Computed values

Compound; Symmetry; Theory; Magnetic moment per atom [μ_B/atom]
Y3NbCo8; R3m; r²SCAN; 0.63
HfCrSb4 (hafnium chromium antimonide); Cm; r²SCAN; 0.00
intermetallic Y2Co14Ga3; R3m; r²SCAN; 1.19
CuAmBr6; C2/m; r2SCAN+rVV10; 0.50
Sc5CoPd4; P4/mmm; r²SCAN; 0.05
Mn5Pd4Pt; Pmmm; r²SCAN; 0.00
Ag3MnCl7 (silver manganese chloride); Cm; r2SCAN+U+rVV10; 0.27
intermetallic Hf2Zr8Ti; C2/m; r²SCAN; 0.00
SrCo2SbF8; P-1; r2SCAN+U; 0.42
LiEuCo4P4 (lithium europium cobalt phosphide); P4/mmm; r²SCAN; 0.82
intermetallic Ta3Fe4Ga; R-3m; r²SCAN; 0.00
Cs4MoF7 (cesium molybdenum fluoride); C2/m; r2SCAN+U; 0.00
Ca6GaGe2 (calcium gallium germanide); Immm; r²SCAN; 0.17
intermetallic CrCuGa2; P4/mmm; r²SCAN; 0.00
intermetallic GdAl; Cmcm; r²SCAN; 0.00
ZnMnGa4S8; P-4; r²SCAN; 0.00
MgMn2Fe2(PO4)4; Pm; r2SCAN+U; 0.00
FeCo6Ge (iron cobalt germanide); P-6m2; r²SCAN; 1.59
K4ScNp3S8 (potassium scandium neptunium sulfide); R-3m; r2SCAN+rVV10; 0.75
Fr5IrO6 (francium iridium oxide); C2/m; r²SCAN; 0.17
inverse Heusler Fe2RhGe; -; r²SCAN; 1.36
NiS3O9; Cc; r2SCAN+U; 0.00
NaBa4U3O12; Im-3m; r2SCAN+U; 0.00
Sr3CuNb2O9; C2/m; r²SCAN; 0.00